antipolar orthorhombic (Pbca) ZrO2 with Gd on 6.25% of the cation sites, Si on 3.12% of the cation sites and compensating vacancies on 1.56% of the O sites, stress-free, one quasi-random Zr29Gd2SiO63 cell by r²SCAN+rVV10 (remark: not checked against measurements) -> ΔE relative to the polar Pca2_1 phase -2.4 meV per formula unit
Hf2PbC in P63/mmc, r2SCAN structure by HSE06 + Boltzmann transport with a constant mean free path (remark: the same calculation in r2SCAN missed its lab check; so anisotropic that a polycrystal's value can lie far from the mean) -> single-band carrier concentration at 295 K from the absolute value of the mean RH 3.75 ×10²² cm⁻³, μH/λ at 295 K (mean free path λ in nm) 1.25 cm² V⁻¹ s⁻¹
gaseous N2H, name: diazenyl radical by binary-encounter-Bethe (BEB) theory on Hartree-Fock orbitals with an ωB97M-V threshold (remark: not checked against measurements) -> total ionization cross section at an incident electron energy of 70 eV 3.36 Å², total ionization cross section at an incident electron energy of 100 eV 3.42 Å², total ionization cross section at an incident electron energy of 200 eV 2.89 Å², total ionization cross section at an incident electron energy of 500 eV 1.77 Å², total ionization cross section at an incident electron energy of 1000 eV 1.10 Å²
Pd + Re system (two neutral atoms in free space), state: lowest found, energy reference: free atoms by scalar-relativistic ωB97M-V (remark: not checked against measurements; lacks spin-orbit coupling, which matters here) -> pair interaction energy at an interatomic distance of 1.1 Å 149.6 eV, pair interaction energy at an interatomic distance of 1.2 Å 92.06 eV, pair interaction energy at an interatomic distance of 1.3 Å 56.74 eV, pair interaction energy at an interatomic distance of 1.4 Å 35.01 eV, pair interaction energy at an interatomic distance of 1.5 Å 21.71 eV, pair interaction energy at an interatomic distance of 1.6 Å 13.65 eV
4H-silicon carbide, point defect W_Si, 4H polytype, charge +1, spin 1/2, on the quasi-cubic site of Si, about Cs symmetry, nucleus: Si with 4 C at 1.87 to 1.88 Å, 3.14 Å from the atom with the most spin, mean of 2 alike by DFT-HSE06 -> spin-up minus spin-down electron count in the atom's Voronoi cell 0.021 electrons, atomic s spin population ρs (PAW sphere) 0.006 electrons, p-projected spin magnetization within the atom's PAW sphere 0.011 electrons
HfO2 (polar orthorhombic, No. 29) doped with Ca and Nb on 3.12% and 6.25% of the cation sites respectively, fully relaxed, single Hf29Nb2CaO64 SQS by DFT-PBEsol (remark: not checked against measurements) -> bulk modulus (Voigt–Reuss–Hill average) 213 GPa, shear modulus (Voigt–Reuss–Hill average) 109 GPa
the reaction CH3CH* → CH3* + CH* on N/Ti-terminated TiN(100) by RPBE//rev-vdW-DF2 -> barrier height from the adsorbed reactant to the transition state 1.34 eV
amorphous InGaZnO_x (In/Ga/Zn molar ratio 5/1/3), H atom (of a hydroxyl; nearest O at 0.991 and 1.78 Å; its O has Zn at 2.00 Å (which has 3 O), Zn at 2.11 Å (4 O), Zn at 2.16 Å (5 O)) at interstitial H (charge -1; as a hydroxyl; nearest metals Zn at 2.3 Å, Zn at 2.6 Å, Zn at 2.6 Å, In at 2.7 Å and Ga at 3.0 Å) by DFT-r2SCAN (remark: such values missed their lab check, which had only other elements; a learned potential made the glass; it may ionize in a larger cell; metals trap two of the electrons, and in HSE06 such forms are almost never as stable as charge +1) -> electric quadrupole coupling constant C_Q of the ²H nucleus 0.221 MHz, asymmetry parameter of the nuclear quadrupole interaction 0.05